We ran r2SCAN ΔSCF on r2SCAN+rVV10 geometries on an O atom (in C12H10Co2O6; bonded to C, and to Hf of the surface; O-C 1.25 Å, O-surface Hf 2.14 Å) of reacted dicobalt hexacarbonyl tert-butylacetylene (rearranged) on bare monoclinic HfO2(-111) (coverage 0.76 per nm²) (remark: not checked against measurements; other products may be lower) and found that its initial-state part of the O 1s shift (relative to O bonded to C in gaseous CCTBA) is -0.95 eV. When an O atom (in C4H13N2O3Si; bonded to O and C) of the adsorbed product of the step O-SiH(NMe2)2* + O3 → O-SiH(NMe2)(NMeCH2-OOOH)* (earlier: SiH(NMe2)3 binds at O-H and loses NMe2 as HNMe2) on hydroxylated α-cristobalite SiO2(101) (single silanols, 4.9 OH/nm²) (θ = 0.61 nm⁻²) is calculated with r2SCAN ΔSCF on r2SCAN+rVV10 geometries (remark: not checked against measurements; the product may have lower forms), the initial-state part of the O 1s shift (relative to O bonded to O in gaseous O3) is -1.07 eV. When an O atom (in C5H5MgO3; bonded to 2 O) of the adsorbed product of the step O-Mg(C5H5)* + O3 → O-Mg(C5H5O3)* (earlier: MgCp2 binds at O-H and loses Cp as CpH) on hydroxylated MgO(111), with 13.1 bridging OH per nm² (coverage 1.09 per nm²) is calculated with r2SCAN ΔSCF on r2SCAN+rVV10 geometries (remark: not checked against measurements; the product may have lower forms), the initial-state part of the O 1s shift (relative to O bonded to 2 O in gaseous O3) is -7.60 eV. We ran PBEsol ΔSCF on HSE06 geometries on an O atom (bonded to 2 Si at 1.63 to 1.66 Å with an angle of 130°; 3.4 Å from the defect's centre; 0.8 Å into the amorphous SiO2 from the interface) at a Si dangling bond (backed by three Si) (charge 0; spin moment 1 μB; 0.8 Å into the Si0.75Ge0.25 from the interface) in a stack of SiO2 on strained Si0.75Ge0.25(001) lattice-matched in plane to Si (remark: atoms' shifts narrowly missed their lab check; one small model of the interface; the alloy is an ordered stand-in) and found that its initial-state part of the O 1s shift (relative to the same atom without the defect) is 0.00 eV and its final-state (screening) part of the O 1s shift (relative to the same atom without the defect) is -0.03 eV. When an O atom (in C5MoO5; bonded to C; one of 5 alike) of reacted Mo(CO)6 (split into C5MoO5 (on Ge and Si) and CO (on Si)) on clean Si0.5Ge0.5(100)-p(2×2) with buckled dimers (θ = 0.82 nm⁻²) is calculated with r2SCAN ΔSCF on r2SCAN+rVV10 geometries (remark: not checked against measurements; one random arrangement of the alloy; other products may be lower), the initial-state part of the O 1s shift (relative to O bonded to C in gaseous hexacarbonylmolybdenum) is -0.07 eV. We ran r2SCAN ΔSCF on r2SCAN+rVV10 geometries on an O atom (bonded to Mo) of intact adsorbed MoO2Cl2 on clean bixbyite In2O3(111) surface (θ = 0.56 nm⁻²) (remark: its lab check passed, but had no case like this; at best metastable, as a reacted form is lower) and found that its initial-state part of the O 1s shift (relative to the substrate's own line) is 1.59 eV. We ran PBEsol ΔSCF on HSE06 geometries on an O atom (bonded to 2 Si at 1.62 to 1.66 Å with an angle of 136°; 3.6 Å from the defect's centre; 0.5 Å into the amorphous SiO2 from the interface) at a Si dangling bond (backed by three Si, a centre of the Pb family) (charge 0; spin moment 1 μB; 1.1 Å into the Si from the interface) in a stack of SiO2 on Si(111) (remark: atoms' shifts narrowly missed their lab check; one small model of the interface) and found that its initial-state part of the O 1s shift (relative to the mean line inside the amorphous SiO2 without the defect) is 0.08 eV and its final-state (screening) part of the O 1s shift (relative to the mean line inside the amorphous SiO2 without the defect) is -1.19 eV. When an O atom (bonded to 2 Si at 1.63 to 1.64 Å with an angle of 166°; 2.8 Å from the defect's centre; 2.8 Å into the amorphous SiO2 from the Si/SiO2 interface at the channel's upper face) at interstitial H (charge 0; spin moment 1 μB; 1.3 Å into the amorphous SiO2 from the Si/SiO2 interface at the channel's upper face) in a stack of ZrO2/SiO2 on Si(001) is calculated with PBEsol ΔSCF on HSE06 geometries (remark: atoms' shifts narrowly missed their lab check; one small model of the interface), the initial-state part of the O 1s shift (relative to the same atom without the defect) is 0.02 eV and the final-state (screening) part of the O 1s shift (relative to the same atom without the defect) is -0.05 eV.